First-principles data

tetragonal FeRh4ZnSn2 in P4/mmm; rVV10 (remark: not the ground state); total magnetic moment per atom: 0.5 μB per atom
cubic MnAuCoGe in F-43m; DFT-LDA; total magnetic moment per atom: 1.1 μB per atom
orthorhombic MoAu5 in Cmmm; hybrid DFT (HSE06) (remark: not the ground state); total magnetic moment per atom: 0.6 μB per atom
hexagonal ScCo5 in P6/mmm; AM05; total magnetic moment per atom: 1.2 μB per atom
V3Se2Te4 in P3m1; PBEsol+SOC; total magnetic moment per atom: 0.3 μB per atom
Cr4Al3 in I4/mmm, +1.6% biaxial strain in the (001) plane, other dimensions held; DFT (PBEsol) (remark: doubtful); total magnetic moment per atom: 0.1 μB per atom
trigonal CaFeTeO6 in P312, spins parallel; B3PW91; total magnetic moment per atom: 0.2 μB per atom
rhombohedral MnSe in R-3m; DFT (PBEsol); total magnetic moment per atom: 0.0 μB per atom
trigonal Cr2TaWN4 in P3; v2-sregTM; total magnetic moment per atom: 0.2 μB per atom
tetragonal Fe5Co2Ni in I4/mmm; SOGGA11; total magnetic moment per atom: 2.1 μB per atom
Ni5Sn in R32, spins ferromagnetic; AM05; total magnetic moment per atom: 0.0 μB per atom
orthorhombic FePd2PtNi4 in Pmmm; BEEF-vdW; total magnetic moment per atom: 0.8 μB per atom